{"formula": "BeHgS2", "sg": "Pmn21", "case": "(100) surface, 7.4 Å film", "xc": "LDA", "calculated band gap [eV]": 1.90}
{"formula": "rhombohedral LaYGa2O6", "sg": "R32", "xc": "rSCAN", "calculated band gap [eV]": 4.39}
{"formula": "tetragonal Nb3Ru4Cu(100) surface", "sg": "I4/mmm", "case": "6.6 Å slab", "xc": "HSE", "calculated band gap [eV]": 0.00}
{"formula": "Pb4SnSSe4", "sg": "C2/m", "case": "(010) surface, 6.4 Å film", "xc": "HSE", "calculated band gap [eV]": 0.00}
{"formula": "Ir5Rh4", "sg": "I4/mmm", "xc": "HSEsol", "calculated band gap [eV]": 0.00}
{"formula": "C1b MnRhSb(110) surface", "case": "4.2 Å slab", "xc": "HSE", "calculated band gap [eV]": 0.00}
{"formula": "tetragonal EuZn2Ga2", "sg": "P4/nmm", "xc": "HISS", "calculated band gap [eV]": 0.00}
{"formula": "tetragonal BaCoNiP2", "sg": "I-4m2", "xc": "HSE", "calculated band gap [eV]": 0.00}
{"formula": "monoclinic SrIn2I4", "sg": "C2/m", "xc": "HSE", "calculated band gap [eV]": 3.13}
{"formula": "hexagonal Sc6IrAs2(10-10) surface", "sg": "P-62m", "case": "19.0 Å slab", "xc": "BEEF-vdW", "calculated band gap [eV]": 0.00}
{"formula": "Hf2VCN2", "sg": "P3m1", "case": "(11-20) surface, 4.7 Å film", "xc": "HSE", "calculated band gap [eV]": 0.00}
{"formula": "CsAuSe3", "sg": "C2/c", "case": "(110) surface, 11.0 Å film", "xc": "TASK", "calculated band gap [eV]": 2.17}